First-principles data

compound, case, method, remark, migration barrier at a hydrostatic volumetric strain of -1.5% [eV], migration barrier at a hydrostatic volumetric strain of +1.5% [eV], minimum hopping barrier among orientations at ε_biaxial = -2% in the (111) plane [eV], minimum hopping barrier among orientations at ε_biaxial = +2% in the (111) plane [eV], "diffusion barrier for the most favourable orientation under uniaxial [100] loading, strain -1% [eV]", "diffusion barrier for the most favourable orientation under uniaxial [100] loading, strain +1% [eV]"
3C-elemental silver, "Mo–vacancy pair moving on the Ag sublattice, path: the lowest for long-range travel", PBEsol, a rival form or path lies close; this method missed its lab check, 1.155, 1.090, 1.156, 1.033, 1.094, 1.055